DFT results

With G0W0 from r2SCAN, we obtain for Al2VO4 (No. 91) (start: r²SCAN) a r2SCAN+G0W0 band gap of 3.13 eV, a minimum direct quasiparticle gap within a single spin channel (G_0W_0, r²SCAN starting point) of 3.13 eV, an energy separation between spin-up and spin-down conduction band edges from one-shot GW on r2SCAN of 0.00 eV and a spin splitting ΔE_VBM (G₀W₀/r²SCAN) of 0.00 eV.